{"compound": "Cu2CoSiS4", "space_group": "Pc", "method": "HSE12s", "remark": "not the ground state", "magnetic moment [μB/atom]": 0.38}
{"compound": "Co-Ni compound Co4Ni", "space_group": "Immm, No. 71", "system": "under biaxial strain of -1.2% in the (100) plane", "method": "MS0", "magnetic moment [μB/atom]": 1.55}
{"compound": "CuV2O6", "space_group": "P-1", "system": "+1% uniaxial strain along [001]", "method": "WC", "magnetic moment [μB/atom]": 0.11}
{"compound": "Ni3Co4Ge2 (nickel cobalt germanide)", "space_group": "P-3m1, No. 164", "method": "DFT-HSE06", "magnetic moment [μB/atom]": 1.08}
{"compound": "VPd6In", "space_group": "P4/mmm", "method": "DFT (LDA)", "magnetic moment [μB/atom]": 0.03}
{"compound": "MnGa", "space_group": "Pm-3m", "method": "v2-sregTM", "magnetic moment [μB/atom]": 1.58}
{"compound": "Fe-Ru-Pt compound FeRu3Pt8", "space_group": "C2/m, No. 12", "method": "AM05", "remark": "not the ground state; doubtful", "magnetic moment [μB/atom]": 0.34}
{"compound": "MgNiO2 (magnesium nickel oxide)", "space_group": "I41/amd, No. 141", "method": "DFT-r2SCAN", "remark": "not the ground state", "magnetic moment [μB/atom]": 0.50}
{"compound": "Cr-Rh compound CrRh4", "space_group": "I4/m, No. 87", "system": "[100] axis strained uniaxially by +1%", "method": "DFT-PBEsol", "magnetic moment [μB/atom]": 0.26}
{"compound": "BaCrF6", "space_group": "R-3m", "system": "+1% biaxial strain in the (0001) plane, other dimensions held", "method": "DFT-PBEsol", "magnetic moment [μB/atom]": 0.25}
{"compound": "Co3Si (cobalt silicide)", "space_group": "Pm-3m, No. 221", "system": "under biaxial strain of -0.75% in the (111) plane", "method": "TPSS", "magnetic moment [μB/atom]": 0.76}
{"compound": "Mn5Si (manganese silicide)", "space_group": "Cmmm, No. 65", "system": "at 4 GPa", "method": "DFT-PBEsol", "magnetic moment [μB/atom]": 0.49}
{"compound": "CaMnCr4Se8 (calcium manganese chromium selenide)", "space_group": "F-43m, No. 216", "system": "+1% strain along [111], no Poisson relaxation", "method": "HISS", "magnetic moment [μB/atom]": 1.21}
{"compound": "SrCu3O4 (strontium copper oxide)", "space_group": "Cmmm, No. 65", "system": "[010] axis strained uniaxially by -0.5%", "method": "PBEsol+U", "remark": "doubtful", "magnetic moment [μB/atom]": 0.12}
{"compound": "B2 cobalt monosilicide", "method": "DFT-HSE06", "magnetic moment [μB/atom]": 0.47}
{"compound": "MnNiO2 (manganese nickel oxide)", "space_group": "Cmmm, No. 65", "method": "PBEsol+SOC", "magnetic moment [μB/atom]": 1.10}
{"compound": "Li3IrO4", "space_group": "Cmmm", "method": "OFR2", "remark": "not the ground state", "magnetic moment [μB/atom]": 0.25}
{"compound": "NaRuF6", "space_group": "R-3", "system": "+0.5% biaxial strain in the (0001) plane", "method": "DFT (LDA)", "magnetic moment [μB/atom]": 0.38}
{"compound": "MnPSe4", "space_group": "P-1", "method": "vdW-DF-cx", "magnetic moment [μB/atom]": 0.36}
{"compound": "CuNbVO6 (copper niobium vanadium oxide)", "space_group": "P1, No. 1", "method": "PBEsol+SOC", "magnetic moment [μB/atom]": 0.11}
{"compound": "η-Mn3N2", "space_group": "I4/mmm", "system": "-0.8% uniaxial strain along [001]", "method": "DFT-PBEsol", "magnetic moment [μB/atom]": 0.00}
{"compound": "Co2CrS4 (cobalt chromium sulfide)", "space_group": "P-42m, No. 111", "method": "BEEF-vdW", "remark": "doubtful: it relaxed to a cell whose proportions differ from the given one's by over 8%", "magnetic moment [μB/atom]": 0.28}
{"compound": "Ta3OsRu2Fe3Zn3", "space_group": "Imm2", "method": "DFT-r2SCAN", "magnetic moment [μB/atom]": 0.23}
{"compound": "L12-ordered Fe3Pt", "system": "under biaxial strain of +1.5% in the (111) plane", "experimental value": "unstrained Fe3Pt (Cu3Au (L1_2) type, ordered, Pm-3m): saturation moment per atom = 2.2 μB (extrapolated to 0 K, magnetization)", "method": "DFT-PBEsol", "magnetic moment [μB/atom]": 2.07}
{"compound": "Fe3RuCu2Al6", "space_group": "I4mm", "method": "DFT-PBEsol", "magnetic moment [μB/atom]": 0.02}
{"compound": "Zr4FePd", "space_group": "P4/mmm", "method": "WC", "magnetic moment [μB/atom]": 0.14}
{"compound": "Co-Mn-Fe compound Co4Mn3Fe", "space_group": "Im-3m, No. 229", "method": "DFT (LDA)", "magnetic moment [μB/atom]": 2.04}
{"compound": "NbAg2Cu", "space_group": "P4/mmm", "system": "on the lattice of NbRu2Cu", "method": "DFT-HSE06", "magnetic moment [μB/atom]": 0.75}
{"compound": "Mn3ZnN antiperovskite", "method": "MS2", "magnetic moment [μB/atom]": 1.96}
{"compound": "Fe3Ga", "space_group": "Immm", "system": "-1% uniaxial strain along [010]", "method": "DFT-PBEsol", "magnetic moment [μB/atom]": 1.63}
{"compound": "MnCoTe", "space_group": "F-43m", "system": "+1.5% uniaxial strain along [111]", "method": "DFT (LDA)", "magnetic moment [μB/atom]": 1.33}
{"compound": "Sr4BiMoH4 (strontium bismuth molybdenum hydride)", "space_group": "Cmmm, No. 65", "method": "BEEF-vdW", "magnetic moment [μB/atom]": 0.48}